| formula | symmetry | case | theory | remark | result |
|---|---|---|---|---|---|
| gas-phase dissociation PtCp2⁻ (rearranged) → PtCp⁻ + Cp | - | - | ωB97M-V//ωB97X-D3(BJ) | not checked against measurements | dissociation energy at 0 K 3.15 eV |
| 4-atom tin cluster supported on clean CoSi$_2$(111) with Si-Co-Si trilayer termination | - | unreacted with the surface | r2SCAN+rVV10 | this method missed its lab check | energy of the heaped or upright form less the flat-lying form 0.69 eV |
| Hf$_{0.5}$Zr$_{0.5}$O$_2$ in the monoclinic P21/c phase, Y substituting on 12.5% of cation sites and F on 6.25% of anion sites | - | stress-free, one quasi-random Hf14Zr14Y4O60F4 cell | r2SCAN+rVV10 | - | mean Born effective charge of Y 3.93 e; mean Born effective charge of Hf 5.12 e; mean Born effective charge of Zr 5.17 e; mean Born effective charge of O -2.56 e; mean Born effective charge of F -1.51 e |
| short-circuited Mo(110)/Pca2_1-Hf$_{0.5}$Zr$_{0.5}$O$_2$(001)/Mo(110) heterostructure | - | 8 cation planes thick, ordered alloy, bcc Mo strained to fit the film, abrupt single-domain model, polarization counted from cubic fluorite, polarized from bottom to top, with one added H atom in the top electrode, one per 79 Å², neutral cell | PBEsol on r2SCAN+rVV10 geometries | not checked against measurements | formation energy of the added H (relative to H2 at 0 K, uncorrected) 0.18 eV |
| cubic Nb (niobium metal) | No. 229 | $\mathrm{Ag_{i}}$ diffusion | optB86b-vdW on r2SCAN geometries | not checked against measurements | solution energy at the highest saddle (against bulk Ag) 4.51 eV |
| ruthenium replacing one silicon atom in the outermost layer of the (210) surface of TiSi terminated by silicon and titanium | - | axes b < c < a | r2SCAN+rVV10 on rescaled rev-vdW-DF2 geometries | the same calculation in rev-vdW-DF2 missed its lab check on pure metals | substitution energy (Ru taken from solid Ru, Si returned to solid Si) 1.86 eV; segregation energy (from the like site 5.0 Å deep, negative if this site is favored) 0.29 eV |
| hexagonal lanthanum(III) oxide | No. 164 | $\mathrm{F_{O}}$–$\mathrm{Hf_{La}}$ pair, in its lowest form at each charge | hybrid DFT (HSE06) | not checked against measurements | change in formation energy at a hydrostatic volume change of -1.5% (charge +2, Fermi level at the valence band top) -56 meV; change in formation energy at a hydrostatic volume change of +1.5% (charge +2, Fermi level at the valence band top) 43 meV; change in formation energy at -2% biaxial strain in the (001) plane (charge +2, Fermi level at the valence band top) -76 meV; change in formation energy at +2% biaxial strain in the (001) plane (charge +2, Fermi level at the valence band top) 210 meV; change in formation energy at -1% strain under uniaxial stress along [100] in the most favourable orientation (charge +2, Fermi level at the valence band top) 20 meV; change in formation energy at +1% strain under uniaxial stress along [100] in the most favourable orientation (charge +2, Fermi level at the valence band top) 20 meV |
| α-cristobalite SiO$_2$(101) surface with 4.9 single silanol groups per nm² | - | O atom (in C5CrO5; bonded to C) of the adsorbed product of the step Cr(CO)6 → Cr(CO)5* + CO, coverage 0.61 per nm² | PBEsol ΔSCF on r2SCAN+rVV10 geometries | not checked against measurements; the product may have lower forms | core-level O 1s binding-energy shift (relative to O bonded to C in gaseous Cr(CO)6) -1.66 eV |
| monoclinic hafnium dioxide | No. 14 | $\mathrm{In_{Hf}}$–$\mathrm{Li_{i}}$ pair, charge -1, spin 1/2, about C1 symmetry, nucleus: In with 7 O at 2.14 to 2.42 Å and 1 Li at 2.42 Å, part of the defect, 4.95 Å from the atom with the most spin | PBEsol on HSE06 geometries | this charge is never the stable one; the isotropic part lacks core polarization | isotropic ¹¹⁵In hyperfine coupling a 48.7 MHz; axial ¹¹⁵In hyperfine coupling b (A∥ = a + 2b) 0.07 MHz |
| amorphous In-Ga-Zn oxide (In:Ga:Zn = 1:1:4) | - | In atom (bonded to 4 O; to 5 O without the defect; 1.59 Å from the defect) at an O vacancy with one H 3.8 Å away (charge -1; as H on metal; the missing O was bonded to 1 In, 1 Ga and 2 Zn; the metals nearest to the vacant site are Zn at 1.6 Å, In at 1.6 Å, Zn at 2.1 Å, Zn at 2.4 Å and Ga at 2.9 Å) | LAK on r2SCAN geometries | such values missed their lab check, which had only other elements; a learned potential made the glass; it may ionize in a larger cell; metals trap two of the electrons, and in HSE06 such forms are almost never as stable as charge +1; the sign means little, as η is near 1 | quadrupole coupling C_Q of ¹¹⁵In 207 MHz |
| a 4-layer stack of GaSe in AbbA CaaC BccB CbbC stacking | - | sites lettered from the bottom, anions in capitals | rev-vdW-DF2 | not checked against measurements | valence band maximum relative to the vacuum above -5.415 eV; conduction band minimum relative to the vacuum above -4.384 eV |
| In at an Ti site in a-Ti$_{42}$Si$_8$N$_{50}$ | - | mean over sites | DFT (r2SCAN) | not checked against measurements; a learned potential made the glass; some hops differ from the host atom's; other atoms move most in some hops; sites were chosen for an easy hop of the host's atom | activation energy of the vacancy hop relative to Ti's own (barrier difference less binding) -0.94 eV |
| a-GaZnO (Ga:Zn = 1:2) | - | O atom (bonded to 4 Zn; 2.73 Å from the defect) at an O vacancy holding two H (charge +2; as one H on metal and a hydroxyl; the missing O was bonded to 4 Zn; nearest metals Zn at 1.8 Å, Zn at 1.9 Å, Zn at 2.1 Å, Zn at 2.4 Å and Zn at 3.4 Å) | DFT (r2SCAN) | not checked against measurements; a learned potential made the glass; without the cell's charged background, about 0.2 eV higher per unit of positive charge; with the core hole its sign may differ | initial-state O 1s binding-energy shift (relative to its element's mean in the defect-free film) 0.45 eV; initial-state O 1s binding-energy shift (relative to the same atom without the defect) 0.19 eV |
| a shorted capacitor of polar (Pca21) ZrO2 (001) between SrO-ended SrVO3(001) electrodes | - | 8 cation planes thick, cubic perovskite SrVO3 strained to fit the film, abrupt single-domain model, polarization counted from cubic fluorite | PBEsol on r2SCAN+rVV10 geometries | the same calculation in r2SCAN+rVV10 missed its lab check; the electrode is strained by up to 6.3%; sensitive to spin; includes any change in the interface's bonding | change in the electron barrier on polarization switching (pointing away from the electrode minus toward it) -0.57 eV |
| a-InGaO (In:Ga = 2:1) | - | O atom (bonded to 3 In and 1 Ga; 3.91 Å from the defect) at an O vacancy (charge 0; the missing O was bonded to 2 In and 1 Ga; nearest metals Ga at 1.7 Å, In at 1.9 Å, In at 2.4 Å, In at 3.0 Å and Ga at 3.1 Å) | HSE06 on r2SCAN geometries | such values missed their lab check; a learned potential made the glass | quadrupole coupling C_Q of ¹⁷O 1.78 MHz |
| near-interface V_Si in a SiO$_2$/Si$_{0.5}$Ge$_{0.5}$(001) stack (Si$_{0.5}$Ge$_{0.5}$ strained to Si) | - | 7.9 Å into the Si0.5Ge0.5 from interface 1, at a site bonded to 2 Ge + 2 Si | hybrid DFT (HSE06) | one site in one model; the defect moves or rebonds away from this site; this method missed its lab check | isotropic Si-29 hyperfine coupling of the atom with the most spin (charge state -3) -680.8 MHz |